Simulation summary

| crystal | symmetry | functional | surface energy γ (RPA) [J m-2] |
|---|---|---|---|
| MgHf₃N₄ | I4/mmm | RPA on RPBE's orbitals, for r2SCAN+rVV10's lowest face | 1.76 |
| Sc₃PbN | Pm-3m | RPA on RPBE's orbitals, for r2SCAN+rVV10's lowest face | 1.23 |
| SrMg | Pm-3m | RPA on RPBE's orbitals, for r2SCAN+rVV10's lowest face | 0.55 |
| CaGe | Cmcm | RPA on RPBE's orbitals, for r2SCAN's lowest face | 0.63 |
| Heusler Cu₂HfAl | - | RPA on RPBE's orbitals, for r2SCAN's lowest face | 2.08 |
| ScTaC₂ | R-3m | RPA on RPBE's orbitals, for r2SCAN's lowest face | 1.87 |
| rock-salt CaO | Fm-3m | RPA on RPBE's orbitals, for r2SCAN's lowest face | 0.84 |
| KScO2 | R-3m | RPA on RPBE's orbitals, for r2SCAN+rVV10's lowest face | 0.70 |
| Sc₂PtSi | Amm2 | RPA on RPBE's orbitals, for r2SCAN+rVV10's lowest face | 1.41 |
| wurtzite GaP | P63mc | RPA on RPBE's orbitals, for r2SCAN's lowest face | 0.93 |
| SrB₆ | Pm-3m | RPA on RPBE's orbitals, for r2SCAN's lowest face | 2.22 |
| Ruddlesden-Popper Ba₂ZrO₄ | - | RPA on RPBE's orbitals, for r2SCAN's lowest face | 0.67 |